Simulation summary

We ran rev-vdW-DF2//r2SCAN+rVV10 on the etch step (*O)Si(OH)3 + HF(g) → *OH + SiF(OH)3(g) (HF breaking the last Si-O back bond; once the site has reacted with 1 H2O) on OH-terminated α-quartz SiO2(0001) (geminal silanols, 9.7 OH/nm²) (1.44 nm² slab model) (remark: not checked against measurements) and found that its adsorption energy before reaction (negative if bound) is -0.29 eV, its reaction energy (from the separated reactants to the separated products) is 0.37 eV, its reaction energy (from the separated reactants to the adsorbed products, before desorption) is -0.79 eV and its desorption energy of the gaseous product is 1.16 eV. When the reaction GaCH3(g) + H* → GaH(CH3)* (insertion in a surface bond) at a surface Si atom on hydrogen-terminated Si(110) surface (lateral cell size 1.25 nm²) is calculated with HSE06-D3(BJ)//r2SCAN+rVV10 (remark: not checked against measurements), the adsorption energy before reaction (negative if bound) is -0.49 eV and the reaction energy (from the separated reactants to the product) is -1.37 eV.